Computed values

Compound; Space group; Theory; Remark; Result
Ni3Hf on amorphous HfO2; -; r²SCAN; "a learned potential made the glass; this method failed a lab check: effective work function on HfO₂"; effective workfunction Φ_eff 3.94 eV
In₀.₅Ga₀.₅P/In₀.₃₇₅Al₀.₅Ga₀.₁₂₅P heterojunction grown on GaAs(001); -; HSE06+SOC; -; "conduction band offset ΔEc (positive if lower in In₀.₅Ga₀.₅P) -0.0617 eV; valence band offset ΔEv (positive if lower in In₀.₃₇₅Al₀.₅Ga₀.₁₂₅P) 0.248 eV; theoretical band gap of In₀.₅Ga₀.₅P 1.94 eV; theoretical band gap of In₀.₃₇₅Al₀.₅Ga₀.₁₂₅P 2.13 eV"
Fd-3m TiW(111) [bcc (111)] on P63/m Si3N4(0001); -; r2SCAN+rVV10 with HSE06 band edges; this method failed a lab check: a barrier's change between two metals on one substrate; "n-SBH 3.10 eV; p-SBH 2.69 eV"
cubic VN(100)/monoclinic ZrS₃(001) stack; -; r2SCAN+rVV10 with HSE06 band edges; this method failed a lab check: a barrier's change between two metals on one substrate; "n-SBH 0.0682 eV; p-SBH 1.90 eV"
tetragonal ZrS(001)/orthorhombic YBO₃(100) interface; -; r2SCAN+rVV10; this method failed a lab check: work of separation; W_sep 0.765 J/m^2
rutile-type IrO₂(100)/cubic CoAl(110) interface, lattice match 2; -; r2SCAN+rVV10; -; "W_sep 3.56 J/m^2; shortest film–substrate distance 1.78 Å; work function difference (IrO₂ minus CoAl) 1.29 eV"
Tm contact to AlAs(110); -; r2SCAN with HSE06 band edges; "this method failed a lab check: a barrier's change between two contacts on one III–V crystal; this method failed a lab check: a barrier's change between two nitrides or other such compounds on Si or Ge; 4f levels left out"; "n-SBH 0.451 eV; p-SBH 1.54 eV"
cubic AuZn(111)/hexagonal BaAgP(0001) interface; -; r2SCAN+rVV10; this method failed a lab check: work of separation; W_sep 0.993 J/m^2
Fm-3m CaS(100) on Pm-3m CsPbCl3(100); -; r2SCAN+rVV10; -; "W_sep 0.671 J/m^2; shortest film–substrate distance 2.83 Å; interface dipole -0.267 eV"
P-3m1 SrZn2P2(0001) on R-3c Al2O3(0001); -; r2SCAN+rVV10 with HSE06 band edges; -; "valence band offset ΔEv (positive if lower in Al₂O₃) 2.80 eV; conduction band offset ΔEc (positive if lower in Al₂O₃) -3.95 eV"
hexagonal Re(101̄0)/monoclinic Li₃TaO₄(001) stack; -; r2SCAN+rVV10 with HSE06 band edges; this method failed a lab check: a barrier's change between two metals on one substrate; "n-SBH 2.16 eV; p-SBH 4.00 eV"
In0.1875Ga0.8125Sb/In0.25Al0.75As0.6875Sb0.3125 on InAs(001); -; HSE06+SOC; -; "conduction band offset ΔEc (positive if lower in In₀.₁₈₇₅Ga₀.₈₁₂₅Sb) 0.155 eV; valence band offset ΔEv (positive if lower in In₀.₂₅Al₀.₇₅As₀.₆₈₇₅Sb₀.₃₁₂₅) 0.681 eV; theoretical band gap of In₀.₁₈₇₅Ga₀.₈₁₂₅Sb 0.439 eV; theoretical band gap of In₀.₂₅Al₀.₇₅As₀.₆₈₇₅Sb₀.₃₁₂₅ 1.27 eV"
Pnma YF3(010) on Pm-3m Mg3NF3(100); -; r2SCAN+rVV10; -; "W_sep 0.540 J/m^2; shortest film–substrate distance 2.03 Å; interface dipole 0.620 eV"
Mg₃TeO₆; R3̄, no. 148; r²SCAN; -; "shear modulus G 77 GPa; Young's modulus E 194 GPa"
cubic SnTe(100)/tetragonal MgF₂(100) interface; -; r2SCAN+rVV10; -; "W_sep 0.304 J/m^2; shortest film–substrate distance 2.72 Å; interface dipole -0.300 eV"
hexagonal In₂Se₃(101̄0)/orthorhombic Ag₃PS₄(100) interface, lattice match 2; -; r2SCAN+rVV10; -; "W_sep 0.609 J/m^2; shortest film–substrate distance 2.51 Å; interface dipole 0.0948 eV"
In(101)/CdF₂(110) interface; -; r2SCAN+rVV10 with HSE06 band edges; -; n-SBH 0.234 eV
orthorhombic YAlO₃(001)/pyrochlore-type La₂Zr₂O₇(110) interface; -; r2SCAN+rVV10 with HSE06 band edges; -; "valence band offset ΔEv (positive if lower in La₂Zr₂O₇) -0.457 eV; conduction band offset ΔEc (positive if lower in La₂Zr₂O₇) 1.35 eV"
Fm-3m BaO(100) on I-42d CuInSe2(101), fit 2; -; r2SCAN+rVV10; -; "W_sep 0.560 J/m^2; shortest film–substrate distance 1.79 Å; interface dipole -1.81 eV"
Fm-3m PbF2(111) on P63mc BeO(11-20); -; r2SCAN+rVV10 with HSE06 band edges; -; "valence band offset ΔEv (positive if lower in BeO) 0.0641 eV; conduction band offset ΔEc (positive if lower in BeO) -4.10 eV"
cubic LaSb(100)/TiSi₂(010) (Cmcm) interface; -; r2SCAN+rVV10; -; "W_sep 1.61 J/m^2; shortest film–substrate distance 2.62 Å; work function difference (LaSb minus TiSi₂) 0.147 eV"
Pm-3m LaPd3(110) on R3m BaTiO3(11-20); -; r2SCAN+rVV10; -; "shortest film–substrate distance 2.52 Å; interface dipole -0.0591 eV"
orthorhombic perovskite YScO₃(100)/α-CaF₂(110) interface; -; r2SCAN+rVV10; -; "W_sep 1.19 J/m^2; shortest film–substrate distance 2.17 Å; interface dipole 1.96 eV"
PtSeTe on GeH; -; HSE06 with r2SCAN's spin-orbit shift; -; "theoretical band gap of GeH 1.95 eV; theoretical band gap of PtSeTe 1.13 eV"